Calculated properties

BLYP+D3(BJ) predicts that trigonal CsLiTeBr6 [#149] has an effective mass of electrons of 1.83 m_0.

DFT (PBEsol) predicts that triclinic ZnCd4S4Se [#1] has an effective mass of electrons of 0.11 m_0.